Crystal & Symmetry & Theory & Remark & Energy of mixing from Ba2CaSnSe4 and Ba2CaSnS4 in the P2/m structure [meV/atom] \\
\hline
Ba$_{2}$CaS$_{3}$SeSn & Pm & WC & doubtful: it includes the strain energy of another functional's geometry & 7.376 \\